Calculated properties

[PBE] ordered In₀.₅Ga₀.₂₅Al₀.₂₅N [#156], neutral missing N atom (next to 3 Al and 1 Ga), 32-site supercell: mean outward relaxation of the nearest neighbours around the defect = 0.062 Å, largest host-atom relaxation distance = 0.175 Å
[HSE06@PBE] SnPtS4 [P2/m]: theoretical band gap = 1.3 eV
[LDA] ordered In₀.₅Ga₀.₅Se [#186]: atomic volume = 26 Å³ per atom
[PBEsol+U] TiSiO₄ [#216] (remark: doubtful): hole effective mass (harmonic mean over directions) = 1.636 m_e
[revPBE+D3(BJ)] Cd2AsCl [P3m1], (11-20) surface, 6.6 Å film (remark: doubtful: it includes the strain energy of another functional's geometry): γ_surf = 0.4 J/m²
[PBE] beta-SiC, (110)-oriented surface, film thickness: 6.2 Å, termination: H: E_surf with the bulk solid and H₂ molecules as reference states = -0.114 J/m²
[MACE-MPA-0 (machine-learned potential)] LiBC [#194], neutral missing B atom, 54-atom cell, μi = μi(pure element): formation energy = 4.4 eV
[HSE06@PBE] beta-Si₃N₄: theoretical band gap = 5.8 eV; vs observed: Si3N4 (amorphous): band gap = 5.0 eV (stoichiometric)
[PBE] TiTaAl₄ [#38]: enthalpy of formation = -0.3 eV per atom
[PBEsol] NbW [#65], (100)-oriented surface, 4.8 Å slab: γ_surf = 3.5 J/m²
[PET-OMat-S (machine-learned potential)] Ba4Sn3PbS8 [P1]: compression modulus = 23 GPa
[optB88-vdW] WTiSe2Te2 [P-6m2], P substituting for Se, 25% P: electronic density of states near the Fermi level (within about 0.4 eV) = 0.566 states/eV per atom
[PBEsol0] GaScO₃ [#8]: theoretical band gap = 5.4 eV
[PBEsol] rock-salt ZnO [Fm-3m], Cu substituting for Zn, 1 in 16 (remark: doubtful): net spin magnetisation per cell = 1 μB, largest local magnetic moment (spin contribution) = 0.558 μB
[LDA] hexagonal MnTe, (101̄0)-oriented surface, 11.0 Å slab (remark: not the ground state): magnetic moment = 2.0 μB/atom
[PBEsol] GeSi₈C₃ [#156]: lattice parameter along the a axis = 3.392 Å, lattice parameter c = 17.82 Å
[PBEsol] NbWS₄, neutral missing S atom (next to 2 Nb and 1 W) in a sheet, 36-site supercell (remark: doubtful): E_vac − EF = 5.9 eV
[PBE+D3(BJ)] ordered MoSSe₀.₅Te₀.₅ [#156], P on the Se site, substitution level 1/4: ΔE_sub = 1.1 eV
[HSE06] BaTe₃ [#113], (100)-oriented surface, 4.0 Å slab: theoretical band gap = 1.3 eV
[PBEsol] ScRuGe [#189], (101̄0)-oriented surface, 11.9 Å slab: electronic density of states near the Fermi level (within about 0.2 eV) = 0.581 states/eV per atom
[r2SCAN+rVV10] Co₃Ni₂Si₁₀ [#12], Al on the Si site (next to 2 Co and 2 Ni), doped with 5% aluminum: electronic density of states near the Fermi level (within about 0.4 eV) = 0.235 states/eV per atom
[PBEsol] Mg₃Zn₃Se₅O [#146], neutral missing Zn atom (site 2 of 3), 24-atom cell, μi = μi(pure element): formation energy = 3.2 eV
[vdW-DF2] ordered Ge₀.₇₅Si₀.₂₅O₂ [#47], Sb on the Ge site (site 3 of 3), substitution level 1/12 (remark: doubtful: it includes the strain energy of another functional's geometry): ΔE_sub = 2.6 eV
[PBE] Li₃PO₄ [#218], Hg on the Li site, substitution level 1/12: net spin magnetisation per cell = 0.970 μB, largest local magnetic moment (spin contribution) = 0.336 μB
[MACE-MPA-0 (machine-learned potential)] Ge2SiC [P3m1], Sb substituting for Ge (next to 1 C), 1 in 18: ΔE_sub = 0.7 eV
[LDA] Mo₃W₃CoIr [#146]: magnetic moment = 0.2 μB/atom
[PBEsol] SnGeCSiO8 [Imm2]: average ε∞ = 3.499, direction-averaged n(0) = 1.871
[PBE] NiAgAl₂ [#160], (112̄0)-oriented surface, 5.7 Å slab: E_vac − EF = 4.3 eV
[LDA] C40 VSi₂, Ge on the Si site, doped with 16.7% germanium: electronic density of states near the Fermi level (within about 0.4 eV) = 0.468 states/eV per atom
[PBEsol] FeB-type TiSi, (100)-oriented surface, 12.9 Å slab: E_vac − EF = 3.0 eV
[PBEsol] fcc Pd, (110)-oriented surface, 5.5 Å slab: γ_surf = 2.0 J/m²; vs observed: Pd (fcc, Fm-3m): mean surface energy = 2.1 J/m²
[PBE] ordered In₀.₅Ga₀.₅P₀.₅Sb₀.₅ [#156], (112̄0)-oriented surface, 8.5 Å slab: γ_surf = 0.2 J/m²